{"compound": "Fe3SnS2", "space_group": "P6_3/mmc", "method": "PBEsol+DMFT", "largest persistent d-electron local moment in the paramagnet [Bohr magnetons]": 2.675, "max. instantaneous d moment [Bohr magnetons]": 2.847}
{"compound": "Hf2FeIn", "space_group": "P4/mmm", "method": "PBEsol+DMFT", "largest persistent d-electron local moment in the paramagnet [Bohr magnetons]": 0.307, "max. instantaneous d moment [Bohr magnetons]": 1.690, "QP mass enhancement": 1.166}
{"compound": "WCo3CuAl3", "space_group": "P4mm", "method": "PBEsol+DMFT", "largest persistent d-electron local moment in the paramagnet [Bohr magnetons]": 1.245, "max. instantaneous d moment [Bohr magnetons]": 1.712, "QP mass enhancement": 2.519}
{"compound": "K2BaMnV2O8", "space_group": "P-3m1", "method": "PBEsol+DMFT", "largest persistent d-electron local moment in the paramagnet [Bohr magnetons]": 4.800, "max. instantaneous d moment [Bohr magnetons]": 4.821}
{"compound": "RuRhNi3Al5", "space_group": "P4mm", "method": "PBEsol+DMFT", "largest persistent d-electron local moment in the paramagnet [Bohr magnetons]": 0.080, "max. instantaneous d moment [Bohr magnetons]": 1.354, "QP mass enhancement": 1.172}
{"compound": "KCuMnCl6", "space_group": "P312", "method": "PBEsol+DMFT", "largest persistent d-electron local moment in the paramagnet [Bohr magnetons]": 4.134, "max. instantaneous d moment [Bohr magnetons]": 4.228}
{"compound": "Ni7Sn", "space_group": "P-6m2", "method": "PBEsol+DMFT", "largest persistent d-electron local moment in the paramagnet [Bohr magnetons]": 0.324, "max. instantaneous d moment [Bohr magnetons]": 1.045, "QP mass enhancement": 2.042}
{"compound": "Hf3Ru2Fe", "space_group": "P4/mmm", "system": "at 12 GPa", "method": "PBEsol+DMFT", "largest persistent d-electron local moment in the paramagnet [Bohr magnetons]": 0.244, "max. instantaneous d moment [Bohr magnetons]": 1.642, "QP mass enhancement": 1.269}